{"formula": "Mg2Ge4S3Se3", "sg": "Cm", "xc": "HISS", "mean electron effective mass [electron masses]": 0.25}
{"formula": "Ba2MgTe2F2", "sg": "P-4m2, tetragonal", "xc": "GGA-PBEsol", "elastic constant C33 [GPa]": 50.69, "elastic constant C44 [GPa]": 25.69, "Poisson's ratio (Hill average)": 0.286, "longitudinal speed of sound in a polycrystal [km/s]": 3.695, "transverse speed of sound in a polycrystal [km/s]": 2.022, "elastic Debye temperature [K]": 222.6}
{"formula": "SrCu2O3", "sg": "Cmmm", "xc": "HSE12s", "volume [Å³ per atom]": 13}
{"formula": "LiCdAs", "sg": "R-3m, rhombohedral", "xc": "BEEF-vdW", "density of states within about 0.2 eV of the Fermi level [states/eV per atom]": 0.027}
{"formula": "Mg3MoP4", "sg": "Pmn2_1, orthorhombic", "case": "+1% [100] uniaxial strain, lateral dimensions fixed", "xc": "GGA-PBEsol", "lowest optical phonon at the zone centre (negative if imaginary) [cm⁻¹]": 49.30}
{"formula": "GaAl2Sb3", "sg": "Pmn21", "xc": "GGA-PBEsol", "remark": "without LO-TO splitting", "highest zone-center phonon frequency [cm⁻¹]": 327}
{"formula": "TaGeSi", "sg": "P4/mmm", "xc": "vdW-DF2", "calculated band gap [eV]": 0.0, "lab value": "TaGeSi (phase not stated): band gap 0 eV (metallic, no gap)"}
{"formula": "Nb2WAlC2", "sg": "P6_3mc, hexagonal", "xc": "LDA", "formation energy [eV per atom]": -0.5}
{"formula": "MgSc2SiN4", "sg": "I-42m, tetragonal", "xc": "r2SCAN+D3(BJ)", "lowest optical phonon at the zone centre (negative if imaginary) [cm⁻¹]": 256.4, "mean electronic relative permittivity": 5.357, "long-wavelength refractive index (mean over directions)": 2.315, "birefringence (extraordinary less ordinary index)": 0.033}
{"formula": "CaAg3Ga", "sg": "I4mm, tetragonal", "case": "with the lattice vectors of BaAg3Ga", "xc": "r2SCAN-L", "calculated band gap [eV]": 0.0}
{"formula": "Al2BAs3", "sg": "I-4m2, tetragonal", "xc": "HSE", "volume [Å³ per atom]": 20}
{"formula": "Si3Se4", "sg": "C2/m, monoclinic", "xc": "r²SCAN", "density [g/cm³]": 4.493, "mean distance to the nearest neighbour [Å]": 2.550, "lattice constant a [Å]": 14.24, "lattice constant b [Å]": 3.630, "lattice constant c [Å]": 6.374, "β of the conventional cell [°]": 116.2}
{"formula": "WSi3C4", "sg": "Amm2, orthorhombic", "xc": "GGA-PBEsol", "lowest optical phonon at the zone centre (negative if imaginary) [cm⁻¹]": 110.1}
{"formula": "Zr3TiSe2Te6", "sg": "P2/m, monoclinic", "case": "+2% biaxial (001) strain at constant perpendicular cell length", "xc": "HSE06+D3(BJ)", "density of states within about 0.4 eV of the Fermi level [states/eV per atom]": 0.206, "energy relative to the unstrained cell [meV/atom]": 6.073, "mean in-plane stress, positive in tension [GPa]": 1.742}
{"formula": "Ba2AuCu2", "sg": "R-3m", "xc": "LDA", "remark": "doubtful", "density of states within about 0.2 eV of the Fermi level [states/eV per atom]": 0.722}
{"formula": "In3Al2P4Sb", "sg": "Imm2, orthorhombic", "xc": "r²SCAN", "calculated band gap [eV]": 0.9}